{"formula": "Sc2IrCuIn4", "sg": "Amm2", "xc": "r2SCAN", "elastic constant C11 [GPa]": 122, "elastic constant C12 [GPa]": 103, "elastic constant C13 [GPa]": 69.5, "elastic constant C22 [GPa]": 138, "elastic constant C23 [GPa]": 71.5, "elastic constant C33 [GPa]": 157}
{"formula": "Ga2O3", "sg": "P63/mmc", "xc": "r2SCAN", "elastic constant C11 [GPa]": 342, "elastic constant C12 [GPa]": 232, "elastic constant C13 [GPa]": 115, "elastic constant C33 [GPa]": 351, "elastic constant C44 [GPa]": 104}